{"compound": "gaseous Mo(CO)3(PF3)⁺", "system": "doublet, cation of: tricarbonyl(trifluorophosphine)molybdenum", "method": "B2GP-PLYP-D3(BJ)//ωB97X-D3(BJ)", "change in electronic energy from doublet to quartet [eV]": 0.46}
{"compound": "gaseous Mo(PhEt)(CO)⁻", "system": "doublet, anion of: carbonyl(ethylbenzene)molybdenum", "method": "r2SCAN-D4//ωB97X-D3(BJ)", "change in electronic energy from doublet to quartet [eV]": 0.27}
{"compound": "gaseous TaCl2(OEt)⁻", "system": "doublet, anion of: dichloro(ethoxo)tantalum", "method": "B2GP-PLYP-D3(BJ)//ωB97X-D3(BJ)", "change in electronic energy from doublet to quartet [eV]": 0.36}
{"compound": "gaseous Ni(NH2)2⁺", "system": "doublet, cation of: diamidonickel", "method": "PBE0-D3(BJ)//ωB97X-D3(BJ)", "remark": "a ground state's spin is unsure", "change in electronic energy from doublet to quartet [eV]": 0.03}
{"compound": "gaseous ZrMeF⁻", "system": "doublet, anion of: fluoro(methyl)zirconium", "method": "PBE0-D3(BJ)//ωB97X-D3(BJ)", "change in electronic energy from doublet to quartet [eV]": 0.23}
{"compound": "gaseous NiBr2⁺", "system": "doublet, rearranged, cation of: nickel dibromide", "method": "PBE0-D3(BJ)//ωB97X-D3(BJ)", "remark": "a ground state's spin is unsure", "change in electronic energy from doublet to quartet [eV]": 0.00}
{"compound": "gaseous NiCpF⁺", "system": "doublet, cation of: (cyclopentadienyl)fluoronickel", "method": "r2SCAN-D4//ωB97X-D3(BJ)", "change in electronic energy from doublet to quartet [eV]": 0.68}
{"compound": "gaseous IrOBr⁻", "system": "doublet, anion of: bromooxoiridium", "method": "r2SCAN-D4//ωB97X-D3(BJ)", "remark": "a ground state's spin is unsure", "change in electronic energy from doublet to quartet [eV]": 0.06}
{"compound": "gaseous Mo(NtBu)(NMe2)2⁻", "system": "doublet, anion of: (tert-butylimido)bis(dimethylamido)molybdenum", "method": "B2GP-PLYP-D3(BJ)//ωB97X-D3(BJ)", "change in electronic energy from doublet to quartet [eV]": 0.51}
{"compound": "gaseous MoOBr2⁻", "system": "doublet, anion of: dibromooxomolybdenum", "method": "B2GP-PLYP-D3(BJ)//ωB97X-D3(BJ)", "change in electronic energy from doublet to quartet [eV]": 0.31}
{"compound": "gaseous Ru(MeCp)(NH2)⁻", "system": "doublet, anion of: amido(methylcyclopentadienyl)ruthenium", "method": "r2SCAN-D4//ωB97X-D3(BJ)", "change in electronic energy from doublet to quartet [eV]": 0.70}
{"compound": "gaseous Ni(NMe2)2⁺", "system": "doublet, cation of: bis(dimethylamido)nickel", "method": "B2GP-PLYP-D3(BJ)//ωB97X-D3(BJ)", "remark": "a ground state's spin is unsure", "change in electronic energy from doublet to quartet [eV]": 0.12}
{"compound": "gaseous CoCp(CO)(N2)⁺", "system": "doublet, cation of: carbonyl(cyclopentadienyl)(dinitrogen)cobalt", "method": "B2GP-PLYP-D3(BJ)//ωB97X-D3(BJ)", "remark": "spin-contaminated", "change in electronic energy from doublet to quartet [eV]": 0.88}
{"compound": "gaseous FeCl2(CO)4⁺", "system": "doublet, cation of: tetracarbonyldichloroiron", "method": "r2SCAN-D4//ωB97X-D3(BJ)", "change in electronic energy from doublet to quartet [eV]": 0.67, "electronic energy of the sextet relative to the doublet [eV]": 1.08}
{"compound": "gaseous RuMeCl3⁻", "system": "doublet, anion of: trichloro(methyl)ruthenium", "method": "r2SCAN-D4//ωB97X-D3(BJ)", "remark": "a ground state's spin is unsure", "change in electronic energy from doublet to quartet [eV]": -0.11}
{"compound": "gaseous Ir(thd)⁻", "system": "doublet, anion of: (2,2,6,6-tetramethyl-3,5-heptanedionato)iridium", "method": "B2GP-PLYP-D3(BJ)//ωB97X-D3(BJ)", "remark": "a ground state's spin is unsure; spin-contaminated", "change in electronic energy from doublet to quartet [eV]": 0.08}
{"compound": "gaseous PtI2⁺", "system": "doublet, cation of: platinum diiodide", "method": "B2GP-PLYP-D3(BJ)//ωB97X-D3(BJ)", "remark": "the ion may have a lower form", "change in electronic energy from doublet to quartet [eV]": 0.64}
{"compound": "gaseous Mo(C6H6)(CO)2⁺", "system": "doublet, cation of: (benzene)dicarbonylmolybdenum", "method": "r2SCAN-D4//ωB97X-D3(BJ)", "change in electronic energy from doublet to quartet [eV]": 0.29}
{"compound": "gaseous Zr(OEt)", "system": "name: ethoxozirconium", "method": "PBE0-D3(BJ)//ωB97X-D3(BJ)", "change in electronic energy from doublet to quartet [eV]": 0.08}
{"compound": "gaseous W(NtBu)2⁻", "system": "doublet, anion of: bis(tert-butylimido)tungsten", "method": "PBE0-D3(BJ)//ωB97X-D3(BJ)", "change in electronic energy from doublet to quartet [eV]": 0.09}
{"compound": "gaseous Mo(PF3)2⁻", "system": "doublet, anion of: bis(trifluorophosphine)molybdenum", "method": "PBE0-D3(BJ)//ωB97X-D3(BJ)", "change in electronic energy from doublet to quartet [eV]": 0.33}
{"compound": "gaseous Mo(C4H6)(CO)2⁺", "system": "doublet, cation of: (butadiene)dicarbonylmolybdenum", "method": "r2SCAN-D4//ωB97X-D3(BJ)", "remark": "a ground state's spin is unsure", "change in electronic energy from doublet to quartet [eV]": 0.29}
{"compound": "gaseous Rh(NMe2)3⁺", "system": "doublet, cation of: tris(dimethylamido)rhodium", "method": "r2SCAN-D4//ωB97X-D3(BJ)", "remark": "a structure keeps a stray imaginary mode", "change in electronic energy from doublet to quartet [eV]": 0.74}
{"compound": "gaseous Ti(NEt2)2⁻", "system": "doublet, anion of: bis(diethylamido)titanium", "method": "r2SCAN-D4//ωB97X-D3(BJ)", "change in electronic energy from doublet to quartet [eV]": 0.12}